Calculated properties

## hexagonal CdSe (cadmium selenide) (P63mc), Co_Cd at the (0001) I2 stacking fault, charge 0
r2SCAN meta-GGA results
Bader charge of Co (on the site nearest the fault plane): 0.86 e
distance from Co to its nearest atom (on the site nearest the fault plane): 2.451 Å
Bader charge of Co (far from the fault): 0.86 e
distance from Co to its nearest atom (far from the fault): 2.452 Å
relaxation volume (far from the fault): -16.2 Å³